With optB86b-vdW, we obtain for BaMg2AgZn(100) in I4mm, #107 (6.8 Å thin film) (remark: doubtful: it includes the strain energy of another functional's geometry) a specific surface energy of 0.77 J/m2.
With PBEsol, we obtain for ordered GaAs0.6Sb0.4(100) in I-4m2, #119 (8.3 Å thin film) a specific surface energy of 0.60 J/m2.
With PBEsol, we obtain for Mg4NiCu(101) in P4/mcc, #124 (6.0 Å thin film) a specific surface energy of 1.10 J/m2.
With r2SCAN, we obtain for ordered In0.8Ga0.2P0.2Sb0.8(010) in Cm, #8 (4.5 Å thin film) a specific surface energy of 0.40 J/m2.
Calculations on CuCdAlTe3(010) in Cm, #8 (8.7 Å thin film) with HSE06 yield a specific surface energy of 0.28 J/m2.
With r2SCAN, we obtain for RbLiO(100) in Pnma, #62 (9.7 Å thin film) a specific surface energy of 0.53 J/m2.
With r2SCAN, we obtain for the (110) surface of TiTaNb2N4 in P4mm (4.3 Å film) a specific surface energy of 1.38 J/m2.
With MACE-MPA-0 (machine-learned potential), we obtain for CuZnOS(11-20) in P3m1, #156 (8.3 Å thin film) a specific surface energy of 0.39 J/m2.
With PET-OMat-S (machine-learned potential), we obtain for NiAuIn2(10-10) in P-3m1, #164 (14.4 Å thin film) a specific surface energy of 0.61 J/m2.
Calculations on the (110) surface of CaYAuSn in F-43m (7.8 Å film) with LDA (remark: doubtful: it includes the strain energy of another functional's geometry) yield a specific surface energy of 0.86 J/m2.
Calculations on SrNiSi2(11-20) in R3m, #160 (7.8 Å thin film) with HSE06 (remark: doubtful: it includes the strain energy of another functional's geometry) yield a specific surface energy of 0.92 J/m2.
With LDA, we obtain for the (10-10) surface of LiInSe2 in R-3m (9.0 Å film) (remark: doubtful: it includes the strain energy of another functional's geometry) a specific surface energy of 0.91 J/m2.
With r2SCAN, we obtain for Na2ZnSiSe4(100) in I-4, #82 (16.6 Å thin film) (remark: doubtful: it includes the strain energy of another functional's geometry) a specific surface energy of 0.30 J/m2.
Calculations on CaRhSiN(100) in P4/nmm, #129 (3.9 Å thin film) with rVV10 (remark: doubtful: it includes the strain energy of another functional's geometry) yield a specific surface energy of 1.38 J/m2.
Calculations on the (11-20) surface of CsCaSbBr6 in P312 (3.7 Å film) with optB88-vdW (remark: doubtful: it includes the strain energy of another functional's geometry) yield a specific surface energy of 0.24 J/m2.
Calculations on Ir2Cu3(10-11) in R-3m, #166 (6.9 Å thin film) with HSE06 (remark: doubtful: it includes the strain energy of another functional's geometry) yield a specific surface energy of 2.21 J/m2.
With PET-OMat-S (machine-learned potential), we obtain for La2Ni2In(100) in P4/mbm, #127 (3.8 Å thin film) a specific surface energy of 0.89 J/m2.
With HSE06, we obtain for HfZr4C4N(110) in I4/mmm, #139 (9.3 Å thin film) (remark: doubtful: it includes the strain energy of another functional's geometry) a specific surface energy of 1.67 J/m2.
With PBEsol, we obtain for the (010) surface of AlSb in Cm (4.8 Å film) a specific surface energy of 0.52 J/m2.
Calculations on MnFe2F8(101) in I-42m, #121 (13.0 Å thin film) with CHGNet 0.3.0 (machine-learned potential) (remark: not the ground state) yield a specific surface energy of 0.42 J/m2.
Calculations on VCoNi2Si5(010) in Imm2, #44 (3.8 Å thin film) with PBEsol yield a specific surface energy of 1.88 J/m2.
Calculations on the (11-20) surface of Zr2PtPdGa2 in P-6m2 (4.5 Å film) with optPBE-vdW (remark: doubtful: it includes the strain energy of another functional's geometry) yield a specific surface energy of 1.60 J/m2.
Calculations on InSnSe3(001) in P-1, #2 (21.6 Å thin film) with PBEsol yield a specific surface energy of 0.39 J/m2.
With PBEsol, we obtain for the (11-20) surface of KN3 in R-3m (8.3 Å film) a specific surface energy of 0.17 J/m2.
With PET-MAD-S 1.6 (machine-learned potential), we obtain for the (010) surface of ScTi2N3 in Immm (6.4 Å film) a specific surface energy of 1.47 J/m2.
With r2SCAN+rVV10, we obtain for Y2Ti2O5S2(101) in I4/mmm, #139 (11.1 Å thin film) a specific surface energy of 1.23 J/m2.
Calculations on LiBa2AlS4(100) in P21/m, #11 (13.7 Å thin film) with r2SCAN+D4 yield a specific surface energy of 0.73 J/m2.
Calculations on ordered NaIn0.5Ga0.5Se2(100) in I-4, #82 (13.4 Å thin film) with optB88-vdW (remark: doubtful: it includes the strain energy of another functional's geometry) yield a specific surface energy of 0.50 J/m2.
With LDA, we obtain for CdO(111) in Pm-3n, #223 (7.2 Å thin film) (remark: doubtful: it includes the strain energy of another functional's geometry) a specific surface energy of 0.66 J/m2. In experiments on CdO (Fm-3m), the mean surface energy is 0.5 J/m² (rough surface enthalpy from heat of dissolution of powder, heat of solution calorimetry).
With PBEsol, we obtain for PuOsB4(010) in Cmmm, #65 (14.1 Å thin film) (remark: not the ground state) a specific surface energy of 2.95 J/m2.
Calculations on the (0001) surface of Rh3Al4 in R-3m (13.4 Å film) with r2SCAN+D3(BJ)-ATM yield a specific surface energy of 1.82 J/m2.
With PBEsol, we obtain for PtSbSe(010) in Pmn21, #31 (10.3 Å thin film) a specific surface energy of 1.35 J/m2.